Calculated properties

1. amorphous In2O3, O atom (bonded to 4 In; 3.35 Å from the defect) at an O vacancy holding two H (charge 0; as two H on metals; the missing O was bonded to 4 In; nearest metals In at 2.1 Å, In at 2.2 Å, In at 2.4 Å, In at 2.9 Å and In at 3.9 Å): HSE06 on r²SCAN geometries (remark: such values missed their lab check; a learned potential made the glass; the sign means little, as η is near 1) electric quadrupole coupling constant C_Q of the O-17 nucleus 2.38 MHz
2. a-In-Zn-O (cation ratio In:Zn = 1:3), In atom (bonded to 5 O at 2.05 to 2.32 Å), non-defective cell, melt-quench realization 7: r²SCAN with semicore states (remark: such values missed their lab check, which had only other elements; a learned potential made the glass) ¹¹⁵In quadrupole coupling C_Q (eQV_zz/h) -216 MHz
3. gas-phase oxidative addition Ru(cod)(CO)2 + CH3CH2I → Ru(C2H5)(cod)I(CO)2, cod: 1,5-cyclooctadiene: PBE0-D3(BJ)//ωB97X-D3(BJ) (remark: the same calculation in ωB97M-V missed its lab check on activation energies; backside and radical paths weren't searched) enthalpy of the singlet transition state relative to the separated reactants at 298 K 57.7 kJ/mol
4. ordered Hf0.5Zr0.5O2 (space group Pc), rhodium atom occupying a hafnium lattice site (Rh_Hf), polar orthorhombic phase, Hf and Zr in alternate (001) planes, charge -2, spin 1/2, about C1 symmetry, nucleus: Zr with 7 O at 1.96 to 2.29 Å, 3.49 Å from the atom with the most spin: r²SCAN on HSE06 geometries (remark: hardly checked against measurements for such a metal; the isotropic part is numerically unsure by about 3 MHz; the isotropic part lacks core polarization; in a test radical the isotropic part was over 25% off the all-electron value) isotropic hyperfine parameter a for zirconium-91 1.47 MHz
5. α-quartz SiO2, sulfur-sodium pair (S_O–Na_i), charge 0, spin 1/2, about C1 symmetry, nucleus: Si with 4 O at 1.59 to 1.62 Å, 3.14 Å from the atom with the most spin: HSE06 (remark: the isotropic part lacks core polarization) ²⁹Si isotropic hyperfine coupling constant -45.3 MHz, axial component b of the ²⁹Si hyperfine tensor (A∥ = a + 2b) -2.78 MHz
6. bare Mo(110), ordered monolayer of the carboxylic acid C12H24O3 (R-COOH → RCOO* + ½ H2, R = 11-hydroxyundecyl): r²SCAN+rVV10 on rev-vdW-DF2 geometries (remark: not checked against measurements; a small difference, which magnifies errors; at one density or more, a carboxylate has bent over, and binds through its carbon too) energy change per molecule added on taking the packing density from 4.09 to 4.77 per nm² (negative if energy is released) -3.6 eV
7. amorphous In-Ga-Zn oxide (In:Ga:Zn = 2:1:3), In atom (bonded to 6 O; 2.50 Å from the defect) at interstitial H (charge -1; as a hydroxyl; nearest metals Zn at 2.3 Å, In at 2.5 Å, Zn at 2.6 Å, In at 2.8 Å and In at 2.8 Å): r2SCAN (remark: not checked against measurements; a learned potential made the glass; it may ionize in a larger cell; metals trap two of the electrons, and in HSE06 such forms are almost never as stable as charge +1; without the cell's charged background, about 0.2 eV higher per unit of positive charge; with the core hole its sign may differ) In 1s XPS binding energy shift (initial-state approximation) referenced to the mean of all In sites in the defect-free film -0.09 eV, In 1s BE shift (initial state only, same atom, defective minus pristine) -0.19 eV
8. SrF2(111), reaction Sr* + CO(g) → Sr(CO)* at a top Sr atom (originally bonded to 7 F), 1.29 nm² cell: rev-vdW-DF2//r²SCAN+rVV10 (remark: not checked against measurements) reaction energy of the ligand's uptake -0.20 eV